DFT results

formula & symmetry & case & functional & remark & calculated bandgap [eV] & experimental value \\
\hline
BaZnMgTe3 & Cmcm & - & DFT-PBEsol & - & 0.24 & - \\
InGa3AsSb3 & Cm & - & OFR2 & - & 0.00 & - \\
CaZn7O8 & P3m1 & +1.5% biaxial strain in the (10-10) plane & DFT-HSE06 & - & 2.73 & - \\
Mg2Hg3Zn3S8 & P3m1 & - & optB88-vdW & - & 0.43 & - \\
ordered Mg0.5Hg0.5S & P-4m2 & at 4 GPa & GW (G₀W₀@PBE) & - & 2.23 & - \\
Zr4RuCu & Cmmm & -0.5% biaxial strain in the (100) plane & DFT-r2SCAN & - & 0.00 & - \\
MoAl2 & Pmmn & on the lattice of TiAl2 & HISS & - & 0.00 & unstrained MoAl2 (phase not stated): band gap 0 eV (metallic, no gap) \\
SrZrSeO6 & P312 & - & DFT-PBEsol & - & 2.03 & - \\
ScInS2 & P63/mmc & - & HSE03 & - & 0.79 & - \\
H3BOF4 & P-1 & at 1.5 GPa & DD-r2SCANH & - & 14.82 & - \\
Hf3Si2 & P4/mbm & -3% biaxial strain in the (110) plane, other dimensions held & DFT-HSE06 & - & 0.00 & - \\
GdTi2Mn3 & P4/mmm & - & r2SCAN+SOC & not the ground state; doubtful & 0.00 & - \\